Calculated properties

Task: estimate the GGA-PBEsol result for K6Ag2IBr3 (space group C2).
Answer: lowest optical phonon frequency at Γ (imaginary shown as negative) 29.79 cm^-1, mean electronic dielectric constant ε_∞ 3.489 and n_∞ (orientational average) 1.868

Task: estimate the AM05+SOC result for WPtAl2 (space group P4/mmm).
Answer: cell volume per atom 14 Å^3/atom

Task: estimate the HISS+SOC result for SrSnS2 (space group Pmc21).
Answer: theoretical E_gap 0.6 eV

Task: estimate the GGA-PBEsol result for ordered In1.5Ga0.5O3 (space group Cmc21) (at a pressure of 12 GPa).
Answer: theoretical E_gap 1.0 eV

Q: What does GGA-PBEsol give for MgSc2Hf (space group P4/mmm)?
A: The lowest optical phonon frequency at Γ (imaginary shown as negative) is 131.7 cm^-1, the phonon-limited in-plane resistivity ρ_ab at room temperature is 44.05 uOhm cm, the c-axis ρ_e-ph at room temperature is 125.9 uOhm cm, the total EPC strength λ is 0.542 and the electron mean free path λ (300 K) is 4.433 nm.

Task: estimate the r²SCAN result for Li3AgCl4 (space group R3m) (under biaxial strain of +2% in the (0001) plane, other dimensions fixed).
Answer: lowest optical phonon frequency at Γ (imaginary shown as negative) 24.25 cm^-1, mean electronic dielectric constant ε_∞ 2.618, n_∞ (orientational average) 1.618 and birefringence n_∥ − n_⊥ relative to the optic axis -0.003

Q: What does HSE06 give for Ca3Zr2TiN6 (space group C2/m)?
A: The theoretical smallest direct gap is 2.054 eV and the harmonic average of the effective mass of holes over crystal directions is 0.387 m₀.

Q: What does MS-B86bl give for Zr2MoAu (space group Fm-3m)?
A: The cell volume per atom is 19 Å^3/atom.